Formula  Case  Functional  Remark  Shortest bond from adsorbate Mo to surface Mo [Å]
MoO<sub>2</sub>Br<sub>2</sub> adsorbed on NH-precovered Mo(110) with 10.7 NH per nm²  1.12 nm² cell  rev-vdW-DF2  the layer rearranges into a higher form than its reference, and a lower one may exist  2.63